According to DFT-r2SCAN, intermetallic Y2CuZn (space group P4/mmm) has a states at the Fermi level per eV per atom of its element (Y 4d) of 0.89, a states at the Fermi level per eV per atom of its element (Cu 3d) of 0.12 and a states at the Fermi level per eV per atom of its element (Zn 3d) of 0.012.
According to DFT-r2SCAN, Ba8CuSi16 (barium copper silicide) (space group Pm) has a states at the Fermi level per eV per atom of its element (Ba 5d) of 0.25, a states at the Fermi level per eV per atom of its element (Cu 3d) of 0.012 and a states at the Fermi level per eV per atom of its element (Si 3p) of 0.099.
According to DFT-r2SCAN, FePd12Ag3 (space group P4/mmm) has a states at the Fermi level per eV per atom of its element (Fe 3d) of 0.71, a states at the Fermi level per eV per atom of its element (Pd 4d) of 1.01 and a states at the Fermi level per eV per atom of its element (Ag 4d) of 0.090.
According to DFT-r2SCAN, Nb2InB (niobium indium boride) (space group P6_3/mmc) has a states at the Fermi level per eV per atom of its element (Nb 4d) of 0.43, a states at the Fermi level per eV per atom of its element (In 5s) of 0.006, a states at the Fermi level per eV per atom of its element (In 5p) of 0.084 and a states at the Fermi level per eV per atom of its element (B 2p) of 0.021.
According to DFT-r2SCAN, Ti8ZnC4 (titanium zinc carbide) (space group C2/m) has a states at the Fermi level per eV per atom of its element (Ti 3d) of 0.80, a states at the Fermi level per eV per atom of its element (Zn 3d) of 0.012 and a states at the Fermi level per eV per atom of its element (C 2p) of 0.052.
According to DFT-r2SCAN, intermetallic VFeIrZn (space group F-43m) has a states at the Fermi level per eV per atom of its element (V 3d) of 0.59, a states at the Fermi level per eV per atom of its element (Fe 3d) of 1.67, a states at the Fermi level per eV per atom of its element (Ir 5d) of 0.58 and a states at the Fermi level per eV per atom of its element (Zn 3d) of 0.025.
According to DFT-r2SCAN, intermetallic Ca3Mg2Ag6 (space group Im-3m) has a states at the Fermi level per eV per atom of its element (Ca 3d) of 0.48 and a states at the Fermi level per eV per atom of its element (Ag 4d) of 0.033.
At the r2SCAN+rVV10 level, Sr2Ca3As3 (strontium calcium arsenide) (space group P6_3/mcm) shows a states at the Fermi level per eV per atom of its element (Sr 4d) of 0.029, a states at the Fermi level per eV per atom of its element (Ca 3d) of 0.13, a states at the Fermi level per eV per atom of its element (As 4s) of 0.005 and a states at the Fermi level per eV per atom of its element (As 4p) of 0.026.
According to DFT-r2SCAN, intermetallic Sr3Pd2Au3 (space group Cmcm) has a states at the Fermi level per eV per atom of its element (Sr 4d) of 0.33, a states at the Fermi level per eV per atom of its element (Pd 4d) of 0.15 and a states at the Fermi level per eV per atom of its element (Au 5d) of 0.059.
According to DFT-r2SCAN, BaAuZn2Al (space group Imm2) has a states at the Fermi level per eV per atom of its element (Ba 5d) of 0.88, a states at the Fermi level per eV per atom of its element (Au 5d) of 0.072, a states at the Fermi level per eV per atom of its element (Zn 3d) of 0.008 and a states at the Fermi level per eV per atom of its element (Al 3p) of 0.70.
At the DFT-r2SCAN level, VCrCoSi (vanadium chromium cobalt silicide) (space group F-43m) shows a states at the Fermi level per eV per atom of its element (V 3d) of 0.045, a states at the Fermi level per eV per atom of its element (Cr 3d) of 0.025, a states at the Fermi level per eV per atom of its element (Co 3d) of 0.025 and a states at the Fermi level per eV per atom of its element (Si 3p) of 0.002.
At the DFT-r2SCAN level, NbPtAl (space group P63/mmc) shows a states at the Fermi level per eV per atom of its element (Nb 4d) of 1.00, a states at the Fermi level per eV per atom of its element (Pt 5d) of 0.26 and a states at the Fermi level per eV per atom of its element (Al 3p) of 0.34.
At the DFT-r2SCAN level, intermetallic W4FeIr5 (space group P4/mmm) shows a states at the Fermi level per eV per atom of its element (W 5d) of 0.46, a states at the Fermi level per eV per atom of its element (Fe 3d) of 0.61 and a states at the Fermi level per eV per atom of its element (Ir 5d) of 0.31.
At the DFT-r2SCAN level, intermetallic YAg6Al4 (space group P-6m2) shows a states at the Fermi level per eV per atom of its element (Y 4d) of 0.96, a states at the Fermi level per eV per atom of its element (Ag 4d) of 0.061 and a states at the Fermi level per eV per atom of its element (Al 3p) of 0.41.
At the DFT-r2SCAN level, intermetallic MgAuAl2 (space group Cmcm) shows a states at the Fermi level per eV per atom of its element (Au 5d) of 0.066 and a states at the Fermi level per eV per atom of its element (Al 3p) of 0.35.
At the DFT-r2SCAN level, intermetallic Ba2RhIn (space group Amm2) shows a states at the Fermi level per eV per atom of its element (Ba 5d) of 0.41, a states at the Fermi level per eV per atom of its element (Rh 4d) of 0.29, a states at the Fermi level per eV per atom of its element (In 5s) of 0.018 and a states at the Fermi level per eV per atom of its element (In 5p) of 0.53.
According to r2SCAN+rVV10, CrTeSe (space group P3m1) has a states at the Fermi level per eV per atom of its element (Cr 3d) of 0.37, a states at the Fermi level per eV per atom of its element (Te 5s) of 0.010, a states at the Fermi level per eV per atom of its element (Te 5p) of 0.52 and a states at the Fermi level per eV per atom of its element (Se 4p) of 0.33.
According to DFT-r2SCAN, ZrPd2Cu (space group Pmmn) has a states at the Fermi level per eV per atom of its element (Zr 4d) of 0.71, a states at the Fermi level per eV per atom of its element (Pd 4d) of 0.13 and a states at the Fermi level per eV per atom of its element (Cu 3d) of 0.083.
According to DFT-r2SCAN, BaPdInSi2 (space group I4mm) has a states at the Fermi level per eV per atom of its element (Ba 5d) of 0.28, a states at the Fermi level per eV per atom of its element (Pd 4d) of 0.15, a states at the Fermi level per eV per atom of its element (In 5s) of 0.049, a states at the Fermi level per eV per atom of its element (In 5p) of 0.27 and a states at the Fermi level per eV per atom of its element (Si 3p) of 0.25.
At the DFT-r2SCAN level, intermetallic ScNbRh2 (space group P4/mmm) shows a states at the Fermi level per eV per atom of its element (Sc 3d) of 0.31, a states at the Fermi level per eV per atom of its element (Nb 4d) of 1.37 and a states at the Fermi level per eV per atom of its element (Rh 4d) of 0.46.
At the DFT-r2SCAN level, LaNb2N4 (lanthanum niobium nitride) (space group Cmcm) shows a states at the Fermi level per eV per atom of its element (La 5d) of 0.040, a states at the Fermi level per eV per atom of its element (La 4f) of 0.061, a states at the Fermi level per eV per atom of its element (Nb 4d) of 0.45 and a states at the Fermi level per eV per atom of its element (N 2p) of 0.080.
At the DFT-r2SCAN level, intermetallic MgW2Ir3 (space group P4/mmm) shows a states at the Fermi level per eV per atom of its element (W 5d) of 0.64 and a states at the Fermi level per eV per atom of its element (Ir 5d) of 0.42.
According to r2SCAN+rVV10, Pd2PTe2 (space group P6_3/mmc) has a states at the Fermi level per eV per atom of its element (P 3p) of 0.48, a states at the Fermi level per eV per atom of its element (Pd 4d) of 0.35, a states at the Fermi level per eV per atom of its element (Te 5s) of 0.034 and a states at the Fermi level per eV per atom of its element (Te 5p) of 0.56.
At the DFT-r2SCAN level, intermetallic La3Au3Zn8 (space group C2/m) shows a states at the Fermi level per eV per atom of its element (La 5d) of 1.01, a states at the Fermi level per eV per atom of its element (La 4f) of 0.12, a states at the Fermi level per eV per atom of its element (Au 5d) of 0.065 and a states at the Fermi level per eV per atom of its element (Zn 3d) of 0.008.